DFT results

- niobium lead arsenide NbPbAs (P4/nmm): vdW-DF3-opt1 density of electronic states g(E) within roughly 0.2 eV on either side of the Fermi level 0.516 states/eV per atom
- InB<sub>4</sub>N<sub>2</sub>As<sub>3</sub> (R3m): DFT-LDA density of electronic states g(E) within roughly 0.2 eV on either side of the Fermi level 0.111 states/eV per atom
- intermetallic MoCo<sub>4</sub>Al<sub>5</sub> (P4/mmm), (001) in-plane biaxial strain of +2.4%: GGA-PBEsol density of electronic states g(E) within roughly 0.2 eV on either side of the Fermi level 0.716 states/eV per atom, mean in-plane normal stress in the tension-positive convention 6.761 GPa
- VCuAl (P4/nmm), -1.5% biaxial strain in the (100) plane: HSE density of electronic states g(E) within roughly 0.2 eV on either side of the Fermi level 0.334 states/eV per atom
- Ti5Nb (Amm2): mBEEF density of electronic states g(E) within roughly 0.2 eV on either side of the Fermi level 1.234 states/eV per atom
- intermetallic Cr<sub>3</sub>Au<sub>5</sub> (Cmmm), pressurized to 6 GPa: SOGGA (remark: not the ground state) density of electronic states g(E) within roughly 0.2 eV on either side of the Fermi level 0.822 states/eV per atom, spin polarisation of the electronic states near the Fermi level 47.18 %, largest local spin magnetic moment μ<sub>spin</sub> 3.565 Bohr magnetons
- intermetallic V<sub>5</sub>CuCo<sub>4</sub> (P4/mmm): r²SCAN density of electronic states g(E) within roughly 0.2 eV on either side of the Fermi level 1.089 states/eV per atom, Voigt–Reuss–Hill shear modulus 67.13 GPa, Hill Young's modulus E<sub>H</sub> 183.3 GPa, single-crystal elastic constant C11 356.9 GPa, single-crystal elastic constant C12 145.4 GPa, single-crystal elastic constant C13 175.6 GPa
- intermetallic TiCo<sub>3</sub>Pd<sub>5</sub> (Imm2): GGA-PBEsol density of electronic states g(E) within roughly 0.2 eV on either side of the Fermi level 1.032 states/eV per atom, spin polarisation of the electronic states near the Fermi level -62.52 %, largest local spin magnetic moment μ<sub>spin</sub> 1.750 Bohr magnetons
- Ti<sub>4</sub>AlSiC<sub>2</sub> (P-6m2): LAK density of electronic states g(E) within roughly 0.2 eV on either side of the Fermi level 0.377 states/eV per atom
- Hf<sub>3</sub>SSe<sub>3</sub>Te<sub>2</sub> (Cm), uniaxial [010] strain of -1.5%: MS1 density of electronic states g(E) within roughly 0.2 eV on either side of the Fermi level 0.099 states/eV per atom
- indium telluride InTe (Fm-3m): HSE03 density of electronic states g(E) within roughly 0.2 eV on either side of the Fermi level 0.457 states/eV per atom, Fermi-surface average of v<sub>F</sub> 10.07 10⁵ m/s
- intermetallic MnFe<sub>2</sub>PtNi<sub>2</sub> (C2/m): PBEsol+SOC density of electronic states g(E) within roughly 0.2 eV on either side of the Fermi level 0.948 states/eV per atom, largest local spin magnetic moment μ<sub>spin</sub> 3.082 Bohr magnetons, magnitude of the largest atomic orbital magnetic moment 0.058 Bohr magnetons
- magnesium platinum palladium antimonide MgPt<sub>4</sub>PdSb (P4/mmm), (001) in-plane biaxial strain of +0.75%: GGA-PBEsol density of electronic states g(E) within roughly 0.2 eV on either side of the Fermi level 0.383 states/eV per atom, strain-induced change in total energy 0.861 meV per atom, mean in-plane normal stress in the tension-positive convention 1.529 GPa
- Hf2S3Te (P3m1): rVV10 density of electronic states g(E) within roughly 0.2 eV on either side of the Fermi level 0.254 states/eV per atom, Voigt–Reuss–Hill shear modulus 21.96 GPa, Hill Young's modulus E<sub>H</sub> 54.68 GPa, single-crystal elastic constant C11 111.1 GPa, single-crystal elastic constant C12 22.93 GPa, single-crystal elastic constant C13 11.92 GPa
- Ti5Si (Cmmm): r²SCAN density of electronic states g(E) within roughly 0.2 eV on either side of the Fermi level 0.980 states/eV per atom
- In2B2P3As (P3m1): DFT-LDA density of electronic states g(E) within roughly 0.2 eV on either side of the Fermi level 0.319 states/eV per atom
- cobalt nickel phosphide CoNiP (P4/nmm), (100) in-plane biaxial strain of +1.5%: OFR2 (remark: doubtful: the average over energy may be far from the value at the Fermi level itself, and can even change the other way) density of electronic states g(E) within roughly 0.2 eV on either side of the Fermi level 0.206 states/eV per atom
- TaPCl (Cm), (001) in-plane biaxial strain of -1%: r²SCAN density of electronic states g(E) within roughly 0.2 eV on either side of the Fermi level 0.292 states/eV per atom
- intermetallic Nb<sub>4</sub>W<sub>2</sub>PtCu (R-3m): HSE density of electronic states g(E) within roughly 0.2 eV on either side of the Fermi level 0.814 states/eV per atom
- HfPtSe<sub>2</sub>Te<sub>2</sub> (P-3m1): r²SCAN+rVV10 density of electronic states g(E) within roughly 0.2 eV on either side of the Fermi level 0.169 states/eV per atom
- zirconium titanium niobium silicide Zr<sub>2</sub>TiNbSi<sub>4</sub> (Pm): r²SCAN density of electronic states g(E) within roughly 0.2 eV on either side of the Fermi level 0.419 states/eV per atom
- hafnium cobalt nickel silicide HfCoNiSi<sub>3</sub> (R3m): DFT-LDA density of electronic states g(E) within roughly 0.2 eV on either side of the Fermi level 0.354 states/eV per atom
- WRu5Al4 (P4/mmm), at 5 GPa: GGA-PBEsol density of electronic states g(E) within roughly 0.2 eV on either side of the Fermi level 0.706 states/eV per atom
- HgGeBi<sub>2</sub> (I-42d), uniaxial [110] strain of -1.6%: mBEEF density of electronic states g(E) within roughly 0.2 eV on either side of the Fermi level 0.177 states/eV per atom
- Pt3NiGe4 (Pm): r²SCAN density of electronic states g(E) within roughly 0.2 eV on either side of the Fermi level 0.294 states/eV per atom, Voigt–Reuss–Hill shear modulus 64.65 GPa, Hill Young's modulus E<sub>H</sub> 170.4 GPa, VRH Poisson's ratio 0.318, aggregate compressional wave velocity V<sub>P</sub> 4.426 km s⁻¹, speed of sound (shear waves, polycrystal) 2.286 km s⁻¹
- ordered In<sub>0.6</sub>Ga<sub>0.4</sub>As<sub>0.2</sub>Sb<sub>0.8</sub> (R3m), (0001) in-plane biaxial strain of +1%: WC density of electronic states g(E) within roughly 0.2 eV on either side of the Fermi level 0.051 states/eV per atom, strain-induced change in total energy 1.830 meV per atom, mean in-plane normal stress in the tension-positive convention 0.922 GPa
- MgCu4Sn-type MgYNi<sub>4</sub>: GGA-PBEsol density of electronic states g(E) within roughly 0.2 eV on either side of the Fermi level 0.856 states/eV per atom
- PSe<sub>2</sub> (R-3m): HSE06+D3(BJ) density of electronic states g(E) within roughly 0.2 eV on either side of the Fermi level 0.359 states/eV per atom
- V2CO (P63/mmc), +1.2% shear strain between [0001] and [1-100]: HISS density of electronic states g(E) within roughly 0.2 eV on either side of the Fermi level 0.286 states/eV per atom, strain-induced change in total energy 0.356 meV per atom, shear stress 1.063 GPa
- Cu2CoAl4 (P4/mmm): DFT-LDA density of electronic states g(E) within roughly 0.2 eV on either side of the Fermi level 0.398 states/eV per atom
- intermetallic MoPt<sub>2</sub> (Immm), pressurized to 12 GPa: HSE density of electronic states g(E) within roughly 0.2 eV on either side of the Fermi level 0.461 states/eV per atom, Fermi-surface average of v<sub>F</sub> 6.793 10⁵ m/s
- iron palladium aluminum boride Fe<sub>2</sub>PdAl<sub>2</sub>B<sub>2</sub> (Cmmm), (001) in-plane biaxial strain of -0.8%: HSE density of electronic states g(E) within roughly 0.2 eV on either side of the Fermi level 0.217 states/eV per atom, spin polarisation of the electronic states near the Fermi level -13.68 %, largest local spin magnetic moment μ<sub>spin</sub> 2.008 Bohr magnetons